{"formula": "Ir(111), with a quarter layer of O in fcc hollows (2×2)", "case": "band of the skeletal bend at C bonded to three C and Ru (mixed with the skeletal bend at CH2 bonded to two C; the highest in wavenumber of 4 such; one mode per cell) at the reacting site after the step Ru(EtCp)2 → C14H17Ru* + H* (Ru(EtCp)2 dissociates at a C-H bond of an ethyl's CH3), cell covering 1.0 square nanometres", "xc": "PBEsol", "remark": "not checked against measurements; the product may have lower forms", "absolute IR intensity A per cell (E-field perpendicular to the surface) [km/mol]": 0.1}
{"formula": "alpha-quartz silicon dioxide", "case": "F-Hf pair (F_i–Hf_Si), total magnetic moment 0 μB for q = +1 and 1 μB for q = 0, metastable configuration at q = +1", "xc": "HISS", "remark": "the same atoms are lower as another defect", "mass-weighted atomic displacement between the relaxed +1 and 0 charge states [amu^½ Å]": 6.30, "maximum ionic displacement between the +1 and 0 charge states [Å]": 0.94}
{"formula": "hydroxylated α-Al2O3(0001) surface with 15.3 bridging OH groups per nm²", "case": "C atom (bonded to 3 H and C) of intact adsorbed AlH3(NEtMe2), adsorption density 0.73 nm⁻²", "xc": "HSE06 ΔSCF on r2SCAN+rVV10 geometries", "remark": "not checked against measurements", "core-level C 1s binding-energy shift (relative to C bonded to 3 H and C in gaseous AlH3(NEtMe2)) [eV]": -1.04}
{"formula": "RhSi", "sg": "Pnma", "case": "dissolved Mg, rich limits set by the pure elements or spontaneous vacancies, ignoring other compounds", "xc": "r2SCAN", "remark": "this method missed its lab check", "equilibrium Ea for Si-vacancy-assisted diffusion from the ground-state site, Rh-rich [eV]": 2.14, "equilibrium activation energy for diffusion by the Si vacancy mechanism, relative to its most stable site (Si-rich limit) [eV]": 4.89}
{"formula": "(110) rs-MgO/rs-ZnO SL", "case": "repeating sequence of 1 then 1 cation planes, unstressed cell", "xc": "HSE06 on r2SCAN+rVV10 geometries", "remark": "not checked against measurements", "formation energy from 0.5 MgO (rock salt) + 0.5 ZnO (wurtzite) [meV per formula unit]": 125.4}
{"formula": "gaseous MoCl5(NiPr2)⁻", "case": "doublet, anion of: pentachloro(diisopropylamido)molybdenum", "xc": "ωB97X-D3(BJ)", "shortest central atom–ligand distance d(Mo–Cl) [Å]": 2.350, "maximum centre-to-ligand Mo–Cl distance [Å]": 2.404, "Mo–N separation [Å]": 1.934, "smallest Cl–Mo–Cl bond angle [°]": 87, "largest Cl–Mo–Cl bond angle [°]": 178, "smallest Cl–Mo–N bond angle [°]": 91}
{"formula": "β-Si3N4", "sg": "P63/m", "case": "C on Si's site next to Ti on Si's site, net spin 1 μB at charge -1 and 0 μB at charge -2, in a metastable form at charge -1", "xc": "HISS", "remark": "the spin is unsure; a lower electronic state was found; the carrier changes its orbital on the way; one vibration describes it poorly; such barriers missed their lab check, and real ones can be far lower", "electron capture barrier from Marcus theory (initial charge state -1) [eV]": 0.03, "Marcus barrier height for hole trapping at the defect with charge -2 [eV]": 0.60}
{"formula": "a-Al2O3/a-In3GaZn2O8 stack", "case": "O atom (bonded to 1 Zn at 1.95 Å and 3 In at 2.17 to 2.24 Å; 2.7 Å from the defect's centre; 5.6 Å into the amorphous In3GaZn2O8 from the interface) at an O vacancy with added N (charge -1; 6.8 Å into the amorphous In3GaZn2O8 from the interface) in a stack", "xc": "r2SCAN ΔSCF on HSE06 geometries", "remark": "atoms' shifts narrowly missed their lab check; one small model of the interface; includes a wider rearrangement of the stack", "EB − ⟨EB⟩ for O 1s (average taken inside the amorphous In3GaZn2O8 without the defect) [eV]": -0.68}
{"formula": "the reaction NiCp2* → Ni(Cp)* + (Cp)* on Ni/Si-terminated NiSi(111) precovered with 2.6 N(CH3)2 per nm²", "case": "1.54 nm² cell", "xc": "harmonic transition-state theory on RPBE//rev-vdW-DF2", "remark": "only an estimate, as no saddle converged; may be too fast, as any rise to the separated fragments isn't counted; the reactant is unbound in this method, so this means little", "log10 of the rate constant of the forward reaction in s⁻¹ at 200 °C": -3.1, "log10 of the rate constant of the forward reaction in s⁻¹ at 300 °C": -0.3, "log10 of the rate constant of the forward reaction in s⁻¹ at 400 °C": 1.7}
{"formula": "interstitial C near the interface between nitrided SiO2 and the polar faces of 4H-SiC", "case": "1.8 Å into the amorphous SiO2 from interface 1, the Si face, (0001), of 4H-SiC against nitrided SiO2, bonded to 1 C + 1 H at charge +2, bonded to 1 C + 2 Si at charge -2", "xc": "HSE06", "remark": "one site in one model; one charge is only metastable; the defect moves or rebonds away from this site; this method missed its lab check; includes rebonding", "fixed-geometry -1 → 0 level above the valence-band edge of 4H-SiC [eV]": 1.17, "E_rel (q: -1 → 0, after the vertical transition) [eV]": 2.06, "ΔQ between the relaxed geometries of charge states 0 and -1 [amu^½ Å]": 19.4}
{"formula": "initially unpassivated, dimerized germanium (100) in the buckled p(2×2) structure, after adsorbing 1.6 iodine atoms per nm²", "case": "removal of one surface atom as GeI(g), simulation cell with a 1.28 nm² cross-section parallel to the surface", "xc": "r2SCAN+rVV10", "remark": "not checked against measurements; an upper bound", "lowest-energy removal cost among the sites examined, any ligands taken off the surface [eV]": 4.27}
{"formula": "SrO-terminated tetragonal SrTiO3(001), hydroxylated, bearing 3.3 μ2-OH between Sr pairs and 3.3 lattice OH per nm²", "case": "etch step *Ti + *OH + HF(g) + NH3(g) → *Ti-F + H2O(g) + NH3(g) (HF turning OH into H2O, with NH3 as the proton's relay, with its F going to Ti), simulation cell with a 1.21 nm² cross-section parallel to the surface", "xc": "RPBE//r2SCAN+rVV10", "remark": "not checked against measurements; the surface is metastable, as it has a lower form", "E_ads of both molecules together before reaction (negative if bound) [eV]": -0.71, "energy change of reaction, separated reactants to products after desorption [eV]": -0.11, "reaction energy ΔE = E(separated products) − E(separated reactants), best site found [eV]": -0.55, "ΔE_rxn (separated reactants → adsorbed products, before desorption) [eV]": -0.77}
{"formula": "Cl elimination from adsorbed SiHCl3 to adsorbed SiHCl2 on Si-terminated CoSi2(111) carrying 3.4 EtCp/nm²", "case": "1.49 nm² of surface per periodic cell", "xc": "optB88-vdW//rev-vdW-DF2", "remark": "not checked against measurements; the layer rearranges into a lower form than its reference; the layer has a lower arrangement that the search missed", "ΔEr (each adsorbed species calculated separately) [eV]": -0.13}
{"formula": "GeO2 in the amorphous state", "case": "reaction Ge-O + HCl → Ge-Cl + H-O of one molecule with one Ge-O bond, attack at the Ge of one GeO4 unit, 1.75 Å bond taken as typical, leaving O shared by 2 Ge with a bridging angle of 126°", "xc": "transition-state theory on r2SCAN+rVV10", "remark": "not checked against measurements; a learned potential made the glass; the highest of 2 saddles; no tunnelling or back reaction", "log10 of the pre-exponential factor in s⁻¹ at 25 °C, including the zero-point contribution": 12.4, "lg k at 400 °C (rate constant k in s⁻¹, reactant molecule already beside the bond)": 4.6, "log10 of the number of reactions per bond per second at 400 °C when equilibrated with the gas at 1 bar": 0.1, "log10 of the pre-exponential factor in s⁻¹ at 400 °C, including the zero-point contribution": 12.2, "lg k at 900 °C (rate constant k in s⁻¹, reactant molecule already beside the bond)": 7.7, "log10 of the number of reactions per bond per second at 900 °C when equilibrated with the gas at 1 bar": 2.4}
{"formula": "amorphous indium gallium zinc oxide with an atomic ratio of In:Ga:Zn = 1:1:2", "case": "O atom (neighbours Zn at 1.89 Å (which has 4 O), Zn at 2.04 Å (5 O), Zn at 2.09 Å (4 O), Zn at 2.10 Å (4 O)), defect-free, melt-quenched sample 6, broadened by 1 eV, energy scale aligned to the experimental peak of ZnO", "xc": "LAK with a full core hole on r2SCAN geometries", "remark": "such values missed their lab check; a learned potential made the glass", "oxygen K-edge XAS onset (0.25 Mb cross-section threshold) [eV]": 531.92, "O K-edge absorption centroid position in the 528–548 eV window [eV]": 538.24, "E_peak (O K-edge XAS, peak 1 of 3) [eV]": 534.0, "absorption peak position E_peak at the O K edge (peak 2 of 3) [eV]": 535.3, "O K-edge XANES peak position (peak 3 of 3) [eV]": 547.2}
{"formula": "the aqueous cleavage of the Si-O bond of Si(OH)3-OGa(OH)2(H2O) (a cluster model of a silicate of Ga) by H3PO4", "case": "3 further explicit waters, etchant at 1 mol/L, associative path", "xc": "ωB97M-V/SMD//B3LYP-D4", "remark": "this method missed its lab check; includes the metal's uptake of water; the metal may hold too few waters; forms with a further bridge, which can be much lower, were left out", "Gibbs free energy of the first transition state (Si-O bond formation) relative to the separated reactants at 25 °C [kJ mol⁻¹]": 37.0, "G_rel of the intermediate (adduct, 25 °C, separated reactants as reference) [kJ mol⁻¹]": 21.9}
{"formula": "the reaction CH3CH(CH3)OH* → CH3CH(CH2)OH* + H* on Mo(110) precovered with 10.7 CO per nm²", "case": "1.12 nm² cell", "xc": "harmonic transition-state theory on RPBE//rev-vdW-DF2", "remark": "may be too fast, as any rise to the separated fragments isn't counted; the reactant is unbound in this method, so this means little", "log10 of the rate constant of the forward reaction in s⁻¹ at 200 °C": -20.6, "log10 of the rate constant of the forward reaction in s⁻¹ at 300 °C": -15.3, "log10 of the rate constant of the forward reaction in s⁻¹ at 400 °C": -11.5}
{"formula": "the aqueous cleavage of the Si-O bond of Si(OH)3-OSi(OH)2F (a cluster model of SiO2) by HF2⁻", "case": "3 further explicit waters, etchant at 1 mol/L, associative path", "xc": "ωB97M-V/SMD//B3LYP-D4", "remark": "this method missed its lab check", "ΔE‡_elec(gas) contribution to ΔG‡ (25 °C) [kJ mol⁻¹]": 15.7, "implicit solvation contribution to the free energy barrier at 25 °C [kJ mol⁻¹]": 26.4, "zero-point correction to the Gibbs free energy barrier at 25 °C [kJ mol⁻¹]": 2.2, "thermal enthalpy correction to ΔG‡ (excluding ZPE) at 25 °C [kJ mol⁻¹]": -1.3, "entropic component of the activation free energy (−TΔS, 25 °C) [kJ mol⁻¹]": 2.5}
{"formula": "reaction Hf(cyclo[CCHCHCHCH])(Cp)* → Hf(Cp)* + cyclo[CCHCHCHCH]* on Si-terminated HfSi(210) (axes b < c < a)", "xc": "RPBE//rev-vdW-DF2", "remark": "this method puts whole depositions too far uphill", "ΔEr (each adsorbed species calculated separately) [eV]": 0.13}
{"formula": "Si0.5Ge0.5(100), dimers OH-terminated on Si and H-terminated on Ge, alternating sides along the row", "case": "band of the bend of GeH bonded to Ge and two Si (2 modes per cell) at the reacting site before the step O-H* + MoO2Cl2 → O-MoO2Cl* + HCl, cell covering 1.2 square nanometres", "xc": "PBEsol", "remark": "not checked against measurements; one random arrangement of the alloy", "absolute IR intensity A per cell (E-field perpendicular to the surface) [km/mol]": 0.4}
{"formula": "Mo2C (molybdenum hemicarbide)", "sg": "Pbcn, orthorhombic", "case": "vacancy-mediated migration of Li, on the Mo site, paired with a V_Mo, axes a < c < b", "xc": "r2SCAN", "remark": "not checked against measurements", "solute–vacancy binding enthalpy at 0 K (positive when the pair is bound) [eV]": 0.35}
{"formula": "amorphous oxide of In and Zn in the atomic ratio 1:3", "case": "O atom (bonded to 1 In and 3 Zn; 3.37 Å from the defect) at an O vacancy holding one H (charge +1; as H on metal; the missing O was bonded to 1 In and 3 Zn; nearest metals Zn at 1.8 Å, In at 2.1 Å, Zn at 2.5 Å, Zn at 2.6 Å and Zn at 2.9 Å)", "xc": "HSE06 on r2SCAN geometries", "remark": "such values missed their lab check; a learned potential made the glass", "nuclear quadrupole coupling constant C_Q of ¹⁷O [MHz]": 4.48}
{"formula": "MoO2Br2 on Mo3Si(110) with Si termination and an O precoverage of 16.3 per nm²", "case": "1.35 nm² of surface per periodic cell", "xc": "r2SCAN+rVV10//rev-vdW-DF2", "remark": "the same calculation in rev-vdW-DF2 missed its lab check on clean surfaces; the surface itself rearranges; the layer rearranges into a lower form than its reference; it may split as it lands; the layer has a lower arrangement that the search missed; the search may have missed a lower arrangement of the layer; may include a further rebuilding of the surface", "adsorption energy (negative values indicate binding) [eV]": -3.35}
{"formula": "amorphous oxide of Ga and Zn in the atomic ratio 1:5", "case": "Zn atom (bonded to 4 O; 3.09 Å from the defect) at an O vacancy (charge +2; the missing O was bonded to 4 Zn; nearest metals Zn at 1.6 Å, Zn at 1.9 Å, Zn at 2.2 Å, Zn at 2.5 Å and Zn at 3.1 Å)", "xc": "HSE06 on r2SCAN geometries", "remark": "such values missed their lab check; a learned potential made the glass; includes a lasting rearrangement of the glass", "C_Q (e²qQ/h) of ⁶⁷Zn [MHz]": 39.4}